{"formula": "HfO2 glass", "case": "reaction Hf-O + NH3 → Hf-NH2 + H-O of one molecule with one Hf-O bond, at one 2.04 Å bond picked as typical, with the attacked Hf bonded to 6 O, and the leaving O to 3 Hf at angles of 103° and 140° to the bond", "xc": "PBE0-D3(BJ) on r²SCAN+rVV10 geometries", "remark": "barely checked against measurements; a learned potential made the glass; other bonds change too; probably about 0.2 eV too low, to judge by coupled cluster on molecules; the search is unsure in glasses with a metal; the attacked bond doesn't fully break; counted from a lower form of the glass", "transition-state energy (relative to the free gas and the empty glass) [eV]": 2.77}
{"formula": "amorphous SiO2 with 4.1 OH/nm²", "case": "reaction O-H* + InCp → O-In* + CpH (InCp = (cyclopentadienyl)indium) at a full inhibitor layer of (dimethylamino)trimethylsilane (bound by SiMe3(NMe2) + H* → SiC3H9* + C2H7N; 2.8 per nm²), 1.45 nm² cell", "xc": "optB88-vdW//r²SCAN+rVV10", "remark": "not checked against measurements; one patch of a glass that a learned potential made; the slab has a lower form", "transition-state energy (relative to the separated reactants) [eV]": 0.95, "activation barrier (from the adsorbed state) [eV]": 1.54, "shift of the transition-state energy by the inhibitor (inhibited less uninhibited surface, each at its best site) [eV]": 1.15, "reaction energy (from the separated reactants to the adsorbed products) [eV]": -0.32, "reaction energy (from the separated reactants to the separated products) [eV]": 0.05}
{"formula": "clean tungsten (110) surface", "case": "reaction [C6H5N]H* + Mo(NMe2)4 → [C6H5N]Mo(NMe2)3* + HNMe2 (Mo(NMe2)4 = tetrakis(dimethylamido)molybdenum) at a full inhibitor layer of aniline (bound by aniline → C6H6N* + ½ H2; 2.0 per nm²), 1.48 nm² cell", "xc": "r²SCAN+rVV10", "remark": "not checked against measurements", "transition-state energy (relative to the separated reactants) [eV]": 0.01, "activation barrier (from the adsorbed state) [eV]": 0.97, "reaction energy (from the separated reactants to the adsorbed products) [eV]": -1.40, "reaction energy (from the separated reactants to the separated products) [eV]": -1.25}
{"formula": "clean ruthenium (0001) surface", "case": "reaction AlMe3 → C3H8Al* + H* (by C-H scission; AlMe3 = trimethylaluminium) at a full inhibitor layer of aniline (bound by aniline → C6H6N* + ½ H2; 1.9 per nm²), 1.57 nm² cell", "xc": "r²SCAN+rVV10", "remark": "not checked against measurements; an unconfirmed saddle; other bonds change too", "transition-state energy (relative to the separated reactants) [eV]": -1.27, "activation barrier (from the adsorbed state) [eV]": 0.29, "shift of the transition-state energy by the inhibitor (inhibited less uninhibited surface, each at its best site) [eV]": 0.44}
{"formula": "a-Si3N4 with 4.3 NH2/nm² and 4.3 NH/nm²", "case": "reaction [C4H7O2]* + Mo(CO)6 → [C4H7O2]Mo(CO)5* + CO at a full inhibitor layer of butanoic acid (bound by nPrCOOH + NH2* → C4H7O2* + NH3; 4.3 per nm²), less one molecule per cell,, 1.16 nm² cell", "xc": "HSE06-D3(BJ)//r²SCAN+rVV10", "remark": "not checked against measurements; its edge-sharing tetrahedra may be unusually reactive; one patch of a glass that a learned potential made; the slab has a lower form", "transition-state energy (relative to the separated reactants) [eV]": 0.79, "activation barrier (from the adsorbed state) [eV]": 1.45, "reaction energy (from the separated reactants to the adsorbed products) [eV]": 0.47, "reaction energy (from the separated reactants to the separated products) [eV]": 0.53}
{"formula": "clean copper (111) surface", "case": "reaction HfCl4 → HfCl3* + Cl* at a full inhibitor layer of pivalic acid (bound by tBuCOOH → C5H9O2* + ½ H2; 3.4 per nm²), 1.48 nm² cell", "xc": "r²SCAN+rVV10", "remark": "not checked against measurements; the inhibitors move aside, over an unknown barrier; the top may be a constrained point on the way into the layer", "transition-state energy (relative to the separated reactants) [eV]": 0.48, "shift of the transition-state energy by the inhibitor (inhibited less uninhibited surface, each at its best site) [eV]": 1.59}
{"formula": "bare TiN(100) surface", "case": "reaction [C4H7O]* + Mo(cht)(CO)3 → [C4H7O]Mo(cht)(CO)2* + CO (Mo(cht)(CO)3 = tricarbonyl(cycloheptatriene)molybdenum) at a full inhibitor layer of butanal (bound by butanal → C4H7O* + ½ H2; 5.6 per nm²), 1.78 nm² cell", "xc": "rev-vdW-DF2//r²SCAN+rVV10", "remark": "not checked against measurements; a spectator ligand has slipped on or left its metal", "transition-state energy (relative to the separated reactants) [eV]": 2.80, "reaction energy (from the separated reactants to the adsorbed products) [eV]": 2.28, "reaction energy (from the separated reactants to the separated products) [eV]": 2.33}
{"formula": "hydroxylated m-ZrO2(-111) surface (4.5 bridging OH/nm²)", "case": "reaction O-H* + MoO2Cl2 → O-MoO2Cl* + HCl at a full inhibitor layer of ethanol (bound by EtOH + OH* → C2H5O* + H2O; 4.5 per nm²), less one molecule per cell,, 1.33 nm² cell", "xc": "HSE06-D3(BJ)//r²SCAN+rVV10", "remark": "not checked against measurements; a higher saddle may lie on the way; an unconfirmed saddle", "transition-state energy (relative to the separated reactants) [eV]": -1.95, "activation barrier (from the adsorbed state) [eV]": 0.38, "shift of the transition-state energy by the inhibitor (inhibited less uninhibited surface, each at its best site) [eV]": 0.38}
{"formula": "unpassivated a-Al2O3 slab without adsorbates", "case": "reaction MoF6 → MoF5* + F*, 1.11 nm² cell", "xc": "rev-vdW-DF2//r²SCAN+rVV10", "remark": "r2SCAN+rVV10 missed its lab check on barriers; a higher saddle may lie on the way; one patch of a glass that a learned potential made", "transition-state energy (relative to the separated reactants) [eV]": -2.07}
{"formula": "GaN(0001) 2×2 (N adatoms, H-covered)", "case": "reaction Ga(CH3)3(g) + H* → Ga(CH3)2* + CH4(g) (exchange with a surface group; the molecule's C atom bonds to the surface group's H atom, and the rest of the molecule stays on the surface) at a surface N adatom, 1.05 nm² cell", "xc": "rev-vdW-DF2//r²SCAN+rVV10", "remark": "not checked against measurements; a lower path may exist", "transition-state energy (relative to the separated reactants) [eV]": 0.63, "reverse barrier (from the adsorbed products) [eV]": 1.69}
{"formula": "bare Mo(110)", "case": "reaction Mo(NtBu)2(NMe2)2 → Mo(NtBu)(NMe2)2* + NtBu* (Mo(NtBu)2(NMe2)2 = bis(tert-butylimido)bis(dimethylamido)molybdenum) at a full inhibitor layer of trimethoxy(propyl)silane (bound by Si(nPr)(OMe)3 → SiC5H13O2* + CH2O* + ½ H2; 2.0 per nm²), 1.54 nm² cell", "xc": "rev-vdW-DF2//r²SCAN+rVV10", "remark": "not checked against measurements; from a constrained structure, not a true saddle; its electronic state is in doubt", "transition-state energy (relative to the separated reactants) [eV]": 6.34, "activation barrier (from the adsorbed state) [eV]": 7.10, "shift of the transition-state energy by the inhibitor (inhibited less uninhibited surface, each at its best site) [eV]": 10.54}
{"formula": "hydrogenated amorphous silicon carbonitride (SiCN:H) with 39% H (modelled as Si36N22C28H54)", "case": "reaction Si-CH3 + HBr → Si-Br + CH4 of one molecule with one Si-CH3 bond, at one 1.87 Å bond picked for a low transition state, with the attacked Si bonded to 1 N and 3 C, and the leaving C to 3 H and 1 Si at angles of 111°, 111° and 112° to the bond", "xc": "PBE0-D3(BJ) on r²SCAN+rVV10 geometries", "remark": "barely checked against measurements; the glass is a bond-switching model; probably about 0.2 eV too low, to judge by coupled cluster on molecules; the highest of 2 saddles; a higher saddle may lie on the way", "transition-state energy (relative to the free gas and the empty glass) [eV]": 0.47, "activation barrier (from the molecule's lowest state beside the bond) [eV]": 0.77}